Zn-Ga-Al compound ZnGa8Al6 [P-3] by DFT (r2SCAN) → Zn 3d projected DOS at the Fermi level (states/eV per Zn atom) 0.010, Ga 4s projected DOS at the Fermi level (states/eV per Ga atom) 0.063, Ga 4p projected DOS at the Fermi level (states/eV per Ga atom) 0.26, Al 3p projected DOS at the Fermi level (states/eV per Al atom) 0.20
Y-Pd-Ga compound YPdGa [P-62m] by DFT (r2SCAN) → dNN(Pd–Ga) 2.65 angstrom, dNN(Y–Pd) 2.92 angstrom
C10H10N2O2 [P21/c] by r2SCAN with spin–orbit coupling → valence-band spin splitting 0.00 meV, linear-in-k valence-band spin-splitting parameter 0.00 eV Å, spin-orbit-induced spin splitting in the conduction band 0.00 meV, conduction-band spin-splitting coefficient α 0.00 eV Å
Ti4AuC2Bi [P-6m2] by DFT (r2SCAN) → dNN(Ti–C) 2.14 angstrom, dNN(Ti–Au) 2.86 angstrom, dNN(Ti–Bi) 3.00 angstrom